First-principles data

monoclinic hafnium(IV) oxide in P2$_1$/c, scandium–hydrogen complex (Sc$_\text{Hf}$–H$_\text{i}$), charge 0, atom: Sc with 7 O at 2.10 to 2.21 Å and 1 H at 2.23 Å, part of the defect
functional: r2SCAN
ground-state partial charge on scandium from Bader analysis: 2.10 e

wurtzite AlN in P63mc, Be on Al's site next to Sc on Al's site, charge -1, atom: Sc with 5 N at 2.01 to 2.82 Å, part of the defect
functional: r2SCAN
ground-state partial charge on scandium from Bader analysis: 1.85 e

Au (gold) in Fm$\bar{3}$m, Sc_Au at the (111) CTB
functional: r2SCAN (VASP)
Bader charge on Sc at the site closest to the fault plane: 1.7 e
distance from Sc on the site closest to the fault plane to its nearest Au neighbor: 2.902 Å
Sc off-site displacement (site nearest the fault plane): 0.00 Å
scandium Bader net charge away from the fault (bulk-like site): 1.7 e
minimum Sc–Au distance far from the fault plane: 2.899 Å
off-center displacement of Sc far from the fault: 0.00 Å

monoclinic zirconium(IV) oxide, niobium–scandium complex (Nb$_\text{Zr}$–Sc$_\text{Zr}$), charge 0, atom: Sc with 7 O at 2.06 to 2.28 Å, part of the defect
functional: r2SCAN
ground-state partial charge on scandium from Bader analysis: 2.12 e

Sc adatom on a free-standing 1T-TiS$_2$ monolayer containing a single top-layer S vacancy, at the transition state for passing through
functional: r2SCAN+rVV10
q$_{Bader}$(Sc): 1.74 e